Calculated properties

DD-PBE0 predicts that a neutral S vacancy in PbCd2STe2 (P3m1) (24-atom cell) has a calculated largest energy gap near the Fermi level of 0.865 eV and a calculated energy gap between occupied and unoccupied states of 0.865 eV.

PET-OMat-S (machine-learned potential) predicts that tetragonal Zr8MoWGe6 (#121) has a B_0 of 138 GPa.

LDA predicts that monoclinic InAlS3 (#12) has a calculated largest energy gap near the Fermi level of 1.450 eV and a calculated energy gap between occupied and unoccupied states of 1.450 eV.

DD-RSH-CAM predicts that monoclinic Ge2SSe3 (#8) has a calculated largest energy gap near the Fermi level of 2.671 eV and a calculated energy gap between occupied and unoccupied states of 2.671 eV.

HSE12s gives the (010) monoclinic Cu2HgGeSSe3 surface (#8) (film thickness 16.1 Å) (remark: doubtful: it includes the strain energy of another functional's geometry) a surface energy σ of 0.41 J/m^2.

PBEsol gives hexagonal Mg3Y3PdCu2 (#189) a C33 of 78.92 GPa, a C44 of 29.94 GPa, a Poisson's ratio (Voigt–Reuss–Hill average) of 0.372, a polycrystalline longitudinal elastic wave velocity v_l of 4.294 km/s, an aggregate shear-wave velocity V_S of 1.936 km/s and an elastic-constant Debye temperature T_D of 236.0 K.

rMS-RPBEl gives Ge substituting for Si in CoAl6Si2 (P31m) (1 in 12) a DOS near E_F (about ±0.4 eV) of 0.261 states/eV per atom.

r2SCAN gives tetragonal Ta3Sn (#123) a lattice parameter a of 4.443 Å and a cell length c of 3.756 Å.

PBEsol gives the (100) tetragonal Hf4Rh3Zn surface (#139) (film thickness 9.2 Å) a surface energy σ of 1.70 J/m^2.

vdW-DF2 predicts that the (010) orthorhombic HfCoSi surface (#62) (film thickness 5.7 Å) has a surface energy σ of 1.97 J/m^2.

BEEF-vdW gives the (010) monoclinic YHf5N6 surface (#12) (film thickness 14.5 Å) (remark: doubtful: it includes the strain energy of another functional's geometry) a surface energy σ of 3.02 J/m^2.

r2SCAN gives a neutral H interstitial in CuIn4AlO8 (F-43m) (28-atom cell) a DOS near E_F (about ±0.4 eV) of 0.201 states/eV per atom, a total spin magnetic moment of the cell of 0.000 Bohr magnetons and a largest on-site spin moment of 0.000 Bohr magnetons.

HSE06 predicts that the (001) monoclinic Na2ThAg2Se4 surface (#12) (film thickness 13.9 Å) has an ionisation energy of 4.41 eV.

r2SCAN predicts that the (001) surface of Cr4AlTe8 (F-43m) (16.6 Å film) has an E_vac − E_F of 5.22 eV.

r²SCAN+rVV10 gives Mg substituting for Pt in PtTe (R-3m) (3.85% Mg) a lattice parameter a of 3.976 Å, a cell length c of 20.26 Å, an average distance from the impurity site to the 6 nearest atoms of 2.792 Å and a volume change per atom of 0.810 %.

r²SCAN+D3(BJ)-ATM gives D0c Pt3Al a DOS near E_F (about ±0.4 eV) of 0.476 states/eV per atom.

HSE12 predicts that the (11-20) hexagonal CsBr surface (#194) (film thickness 12.4 Å) has a conduction band minimum below the vacuum level of 1.07 eV.

r2SCAN predicts that tetragonal Zr2PtGe2 (#127) has a lattice parameter a of 6.567 Å, a cell length c of 4.125 Å, a D_calc of 9.760 g/cm3, an average nearest-neighbor distance ⟨d_NN⟩ of 2.600 Å and a minimum atomic pair distance r_min of 2.475 Å.

PBEsol gives Sc substituting for Nb in Nb3In (Pm-3n) (1 in 24) a substitutional energy of -0.32 eV.

LDA gives Bi at the Fe position (site 1 of 2) in alpha-FeMoO4 (#12) (site fraction 1/4) (remark: doubtful: it includes the strain energy of another functional's geometry) a substitutional energy of 2.07 eV.

PET-MAD-S 1.6 (machine-learned potential) gives Cu substituting for Mg (11-fold site) in Mg3Pt2Sn2 (P63/mmc) (1 in 18) a substitutional energy of 0.52 eV.

r2SCAN predicts that the (010) monoclinic AgZnGaS3 surface (#8) (film thickness 7.6 Å) has an ionisation energy of 6.20 eV.

PBEsol predicts that the (010) monoclinic Cu2SbTe3 surface (#9) (film thickness 14.7 Å) has a surface energy σ of 0.18 J/m^2.

LDA gives the (110) surface of UNi2In (Fm-3m) (4.5 Å film) a net spin moment of 0.52 μB/atom.